Calculated properties

| crystal | case | theory | remark | quadrupole coupling C_Q of ¹⁷O [MHz] |
|---|---|---|---|---|
| amorphous InGaZnO$_{4}$ | O atom (bonded to 1 In and 2 Zn; 2.67 Å from the defect) at an O vacancy (charge +2; the missing O was bonded to 1 In, 1 Ga and 1 Zn; nearest metals Ga at 2.1 Å, Zn at 2.1 Å, In at 2.5 Å, Ga at 3.0 Å and Zn at 3.4 Å) | HSE06 on r2SCAN geometries | such values missed their lab check; a learned potential made the glass | 5.31 |